First-principles data

polar orthorhombic (Pca21) ZrO2 with Ni on 6.25% of the cation sites and compensating vacancies on 3.12% of the O sites, unstressed, one Zr30Ni2O62 special quasi-random structure, single-domain, long axis labelled 1, positive 3 along the polarization relative to the fluorite parent phase by r²SCAN (remark: not checked against measurements) → d33 -0.6 pm/V, d31 -1.5 pm/V, d32 -3.2 pm/V, d15 -1.4 pm/V, d24 11.6 pm/V, thin-film piezoelectric coefficient d33,f along c, substrate-clamped -2.04 pm/V
monoclinic InGaZnO4 (IGZO) (P2/m, #10), V_In center, Ga and Zn ordered in rows, charge -1, spin 1, on the In site with 6 O at a mean 2.19 Å, about C2h symmetry, nucleus: In with 6 O at 2.15 to 2.21 Å, 3.82 Å from the atom with the most spin, mean of 2 alike by r2SCAN on HSE06 geometries (remark: this charge is never the stable one; the isotropic part lacks core polarization) → indium-115 isotropic HFC constant -0.79 MHz, axial component of the ¹¹⁵In hyperfine tensor, (A∥ − a_iso)/2 0.20 MHz
a 4-atom Cu cluster on bare cubic TaN(100), distorted, lowest flat-lying form by PBEsol (remark: a soft, vacancy-free slab, unlike the real crystal) → shortest intracluster Cu–Cu distance 2.33 Å, min. distance to a surface nitrogen atom 2.09 Å, total Bader charge of the cluster -0.35 e, μ_spin(cluster), Hirshfeld 0.0 μ_B, E_adh, frozen free-cluster reference (positive = bound) 5.58 eV
amorphous In-Ga-Zn-O (In:Ga:Zn = 10:1:1), O atom (bonded to 2 In and 1 Zn; 2.87 Å from the defect) at an O vacancy (charge 0; the missing O was bonded to 3 In; nearest metals In at 2.0 Å, In at 2.1 Å, In at 2.3 Å, In at 2.9 Å and Zn at 3.2 Å) by LAK on r2SCAN geometries (remark: such values missed their lab check; a learned potential made the glass; it may ionize in a larger cell) → ¹⁷O quadrupolar coupling constant C_Q 4.31 MHz